Computed values

According to RPBE, diffusion of the pair of substitutional Cl and a vacancy on N sites along the Σ7 (21-30) twin boundary in WC-type TaN (remark: not checked against measurements; not relaxed in its magnetic state) has a segregation energy from the same defect in bulk TaN (negative if bound) of -4.94 eV.